r²SCAN predicts that TlPb4Sb3O13 (R3m, no. 160) has a thallium electric field gradient (V_zz) of 8.58 ×10²¹ V/m², an EFG asymmetry parameter η at the Tl site of 0.00, an antimony electric field gradient (V_zz) of -11.8 ×10²¹ V/m², an EFG asymmetry parameter η at the Sb site of 0.03, a modulus of the antimony nuclear quadrupole coupling e²Qq/h of 154 MHz and a highest Sb NQR frequency of 46.3 MHz. r2SCAN+U gives Ac2MgVO6 (R-3, no. 148) a mean atomic volume of 12.5 Å^3/atom. r²SCAN gives ordered ScTe0.5S0.5 (P63/mmc, no. 194) a DOS at the Fermi level of 0.31 per eV per atom. r²SCAN gives barium tetrafluorobromate (I-4, no. 82) a barium 5p occupation number per atom of 6.0, an occupied Ba 5p band centre relative to the VBM of -9.99 eV, a bromine 4p occupation number per atom of 3.3, an occupied Br 4p band centre relative to the VBM of -3.84 eV, a fluorine 2p occupation number per atom of 5.5 and an occupied F 2p band centre relative to the VBM of -3.03 eV. r2SCAN+rVV10 gives Cs2Ag2NpTe4 (C2/m, no. 12) a mean atomic volume of 35.0 Å^3/atom. r2SCAN+U+rVV10 shifted to the HSE06 gap gives FrVBr3 (P63/mmc, no. 194) a long-wavelength refractive index of 1.85, an ε_inf of 3.43, an index of refraction at 589 nm of 1.89, an optical birefringence (λ → ∞) of 0.039, a birefringence (λ = 589 nm) of 0.045 and an Abbe number V_d of 35. r²SCAN predicts that Bi2O2S (Pnnm) has an a-axis electron effective mass of 0.18 mₑ, an effective mass of electrons along the crystallographic c axis of 0.20 mₑ and a m_e*[010] of 0.40 mₑ. r2SCAN+rVV10 predicts that Ba7AgSb2O2 (I4/mmm, no. 139) has a formation energy from the elements of -1.53 eV per atom. r2SCAN+rVV10 gives C6H6CdN8O4 (C2/c) a m_e* of 21.00 mₑ. r²SCAN predicts that Ta5Ga13 (Cmmm, no. 65) has a L* (CIELAB colour) of 76, an a* coordinate in CIELAB color space of 1, a CIELAB b* (+ yellow, − blue) of -2 and a C* (CIELAB color) of 3. r²SCAN gives Y3Rh7Cu2 (R-3m, no. 166) a (ρλ)_max (worst transport axis) of 45.3 ×10⁻¹⁶ Ω m². r²SCAN predicts that NiCuZn2 (P4/mmm, no. 123) has a plasma energy ħω_p of 7.39 eV, a root-mean-square Fermi velocity of 7.95 ×10⁵ m/s, a ρλ of 8.23 ×10⁻¹⁶ Ω m², a minimum plasma frequency of 6.60 eV, a largest principal value of ω_p of 8.75 eV and a resistivity scaling figure of merit ρλ for the best axis of 6.64 ×10⁻¹⁶ Ω m².